* S (P3221): rVV10 calculated widest band gap in the vicinity of the Fermi level 1.718 eV, calculated energy of the lowest unoccupied state relative to the highest occupied state 1.718 eV; vs lab value: S (Fddd): band gap = 2.65 eV (direct)
* ordered Sc0.8Ga0.2N (Immm), (010)-oriented surface, 6.7 Å film: SCAN+rVV10 EA 3.01 eV
* Mg3Y3CuGe2 (P-62m), (10-10) surface, 6.2 Å film: HSE06 (remark: doubtful: it includes the strain energy of another functional's geometry) surface energy 1.33 J/m²
* Ru5Rh (R32): PBEsol D(E) averaged from about 0.4 eV below to about 0.4 eV above EF 0.854 states/eV per atom
* Sr2Rh (Fm-3m), (111) surface, 8.3 Å film: optB88-vdW calculated bandgap energy 0.00 eV
* Sn7Si5 (Pm), gallium on the silicon site (Ga_Si) (site 4 of 5), 1 in 10: HSE06 calculated widest band gap in the vicinity of the Fermi level 0.340 eV, calculated energy of the lowest unoccupied state relative to the highest occupied state 0.000 eV
* ZrSc5N6 (C2/m): r2SCAN (remark: without LO-TO splitting) highest phonon wavenumber at q = 0 (without LO–TO splitting) 639 cm-1
* AgLiC2 (P-6m2): HISS calculated bandgap energy 2.59 eV
* TiAl3 (C2/m), Sc substituting for Ti, 1 in 9: PBEsol (remark: doubtful: it relaxed to a cell whose proportions differ from the given one's by over 8%) D(E) averaged from about 0.4 eV below to about 0.4 eV above EF 0.563 states/eV per atom
* NbSiSb (P4/nmm): PBEsol+DMFT calculated bandgap energy 0.00 eV
* Ti4CO5 (C2/m), (100)-oriented surface, 12.2 Å film: HSE06 (remark: doubtful: it includes the strain energy of another functional's geometry) surface energy 0.68 J/m²
* Cu2NiCo (P-6m2), (11-20)-oriented surface, 7.4 Å film: HISS (remark: doubtful: the cells may be in different spin or electronic states, so their differences needn't come from the stated change) D(E) averaged from about 0.2 eV below to about 0.2 eV above EF 0.299 states/eV per atom, near-EF spin polarization -14.37 %, largest local magnetic moment (spin contribution) 2.016 Bohr magnetons
* SmB2C2 (P4/mbm): vdW-DF2 magnetic moment 1.12 μB/atom
* CrVGe2O8 (Imm2): LAK D(E) averaged from about 0.4 eV below to about 0.4 eV above EF 0.213 states/eV per atom, near-EF spin polarization 99.89 %, largest local magnetic moment (spin contribution) 2.592 Bohr magnetons
* D024 TiPt3 (P63/mmc), Sn substituting for Ti (site 2 of 2), 1 in 8: SCAN+rVV10 (remark: doubtful: it includes the strain energy of another functional's geometry) energy of substitution 2.83 eV
* Y4MgTe5 (I4/m): PET-OMat-S (machine-learned potential) volume 29.0 Å^3/atom
* BiZn2ScO6 (R3), neutral scandium vacancy (V_Sc), 40-atom cell: PBEsol calculated widest band gap in the vicinity of the Fermi level 0.884 eV, calculated energy of the lowest unoccupied state relative to the highest occupied state 0.000 eV
* HfTa2Ge2 (P4/mbm), (100) surface, 10.4 Å film: HSE06 calculated bandgap energy 0.00 eV
* Zn2Hg2MgSe5 (I-4m2), copper on the zinc site (Cu_Zn), 1 in 10: r²SCAN+rVV10 calculated widest band gap in the vicinity of the Fermi level 0.618 eV, calculated energy of the lowest unoccupied state relative to the highest occupied state 0.000 eV
* PdAuAg, (100) film, about 9 Å thick (on the ordered crystal's own axes): HSE06 D(E) averaged from about 0.2 eV below to about 0.2 eV above EF 0.245 states/eV per atom
* WHfSi (Pnma), nickel on the tungsten site (Ni_W), 1 in 8: LDA D(E) averaged from about 0.4 eV below to about 0.4 eV above EF 0.438 states/eV per atom
* Heusler AlCo2Ti (Fm-3m): PBEsol volume 11.9 Å^3/atom
* InAgPdHf (F-43m): r2SCAN D(E) averaged from about 0.2 eV below to about 0.2 eV above EF 0.361 states/eV per atom, average band velocity magnitude at EF 5.716 10⁵ m/s
* Nb5Si3 (Fmmm), manganese on the silicon site (Mn_Si) (site 2 of 3), 1 in 12: PBEsol energy of substitution 2.84 eV